Calculated properties

With ωB97M-V//ωB97X-D3(BJ), we obtain for the gas-phase dissociation GeH2Me⁺ → GeHMe + H⁺ (remark: not checked against measurements) a dissociation energy at 0 K of 8.52 eV.
With ωB97M-V//ωB97X-D3(BJ), we obtain for Se(NCO)⁺ formation via neutral loss of NCO from Se(NCO)2⁺ in the gas phase (remark: not checked against measurements) a dissociation energy at 0 K of 2.69 eV.
With ωB97M-V//ωB97X-D3(BJ), we obtain for removal of one neutral iodine atom from gaseous MoI2⁻ to leave MoI⁻ (remark: not checked against measurements) a dissociation energy at 0 K of 3.98 eV.
With ωB97M-V//ωB97X-D3(BJ), we obtain for the gas-phase dissociation Cu(acac)2⁺ → Cu(acac)⁺ + acac (acac: acetylacetonato) (remark: not checked against measurements; a ground state's spin is unsure) a dissociation energy at 0 K of 2.92 eV.
With ωB97M-V//ωB97X-D3(BJ), we obtain for the gas-phase dissociation SnCl4(OMe2)⁺ (in loosely held pieces) → SnCl4⁺ + Me2O (remark: not checked against measurements) a dissociation energy at 0 K of 1.86 eV.
Calculations on formation of the OH⁻ fragment ion from gas-phase ZnH(OH)⁻ by neutral loss of ZnH with ωB97M-V//ωB97X-D3(BJ) (remark: not checked against measurements; the ion is at best metastable) yield a dissociation energy at 0 K of 2.44 eV.
Calculations on the gas-phase reaction SiI2⁻ → SiI + I⁻ with ωB97M-V//ωB97X-D3(BJ) (remark: not checked against measurements) yield a dissociation energy at 0 K of 1.60 eV.
With ωB97M-V//ωB97X-D3(BJ), we obtain for the gas-phase fragmentation reaction [Sr(OH)2]⁺ → [OH]⁺ + Sr(OH) (remark: not checked against measurements) a dissociation energy at 0 K of 9.07 eV.
With ωB97M-V//ωB97X-D3(BJ), we obtain for the gas-phase fragmentation reaction [TiCl2(NH2)]⁺ → [NH2]⁺ + TiCl2 (remark: not checked against measurements) a dissociation energy at 0 K of 6.64 eV.
With ωB97M-V//ωB97X-D3(BJ), we obtain for the gas-phase dissociation ZnCl(StBu)⁺ → ZnCl⁺ + StBu (remark: not checked against measurements) a dissociation energy at 0 K of 3.46 eV.
Calculations on the gas-phase dissociation of the loosely bound ZnCl2(PH3)⁻ complex into ZnCl2⁻ and PH3 with ωB97M-V//ωB97X-D3(BJ) (remark: not checked against measurements) yield a dissociation energy at 0 K of 0.16 eV.
With ωB97M-V//ωB97X-D3(BJ), we obtain for the gas-phase reaction AsOF2⁻ → AsF2 + O⁻ (remark: not checked against measurements) a dissociation energy at 0 K of 5.93 eV.